Computed values

BaAgCl₆ in C2/m by DFT-PBEsol → formation energy -1.1 eV per atom
BaVAsO₆ in P3̄1c by PET-MAD-S 1.6+D3(BJ) (machine-learned potential) → bulk modulus 112 GPa
Zr3VGa2C2 in P-3m1 by PET-OMat-S (machine-learned potential) (remark: without LO-TO splitting) → highest zone-center phonon 594 cm⁻¹
Ti3NP in I4/mcm by DFT-HSE06 → computed band gap 0.0 eV